Computed values

Calculations on a randomly mixed alloy of (BixAs1−x)2S3 (x = 0.625) (space group Pnma, orthorhombic) with DFT-HSE06 yield a computed E_g (with SOC) of 1.74 eV and a computed minimum vertical gap between the valence and conduction bands of 2.31 eV.
Calculations on a random alloy of Ga0.75Al1.25O3 (space group R-3c) with DFT-HSE06 yield a computed E_g (with SOC) of 6.35 eV, a computed minimum vertical gap between the valence and conduction bands of 6.48 eV and a computed bowing constant of the band gap of 2.19 eV.
With DFT-HSE06, we obtain for a randomly mixed alloy of Ba2V1.5As0.5O7 (space group P-1, triclinic) a computed E_g (with SOC) of 5.18 eV.
Calculations on a randomly mixed alloy of CdS1−xSex (x = 0.636) (space group P63mc, hexagonal) with DFT-HSE06 yield a computed E_g (with SOC) of 1.68 eV, a computed bowing constant of the band gap of 0.20 eV and a band gap bowing with SOC of 0.26 eV.
With r²SCAN+rVV10, we obtain for monoclinic TiCoTe4 (space group P2/m, monoclinic) a computed E_g (with SOC) of 0.00 eV.
With DFT-HSE06, we obtain for a random alloy of ZnSe0.636S0.364 (space group F-43m) a computed E_g (with SOC) of 2.60 eV and a computed bowing constant of the band gap of 0.35 eV.
With DFT-HSE06, we obtain for a randomly mixed alloy of W(Te1−xSex)2 (x = 0.6335) (space group P63/mmc, hexagonal) a computed E_g (with SOC) of 1.35 eV, a computed minimum vertical gap between the valence and conduction bands of 1.80 eV and a computed bowing constant of the band gap of -0.01 eV.
With DFT-HSE06, we obtain for a randomly mixed alloy of MgxZn1−xSiAs2 (x = 0.733) (space group I-42d, tetragonal) a computed E_g (with SOC) of 1.77 eV and a computed bowing constant of the band gap of -0.10 eV.
Calculations on a random alloy of ZnSnSb1.5P0.5 (space group I-42d) with DFT-HSE06 yield a computed E_g (with SOC) of 0.39 eV, a computed bowing constant of the band gap of 1.84 eV and a band gap bowing with SOC of 1.71 eV.
With DFT-r2SCAN, we obtain for tetragonal Cu4TlS3 (space group P4/mmm, tetragonal) a computed E_g (with SOC) of 0.00 eV.
With DFT-HSE06, we obtain for a random alloy of Al0.923B0.077P (space group F-43m) a computed E_g (with SOC) of 2.16 eV and a computed bowing constant of the band gap of 1.18 eV.
With DFT-HSE06, we obtain for a randomly mixed alloy of ZnSnSbP (space group I-42d, tetragonal) a computed E_g (with SOC) of 0.59 eV and a computed bowing constant of the band gap of 1.78 eV.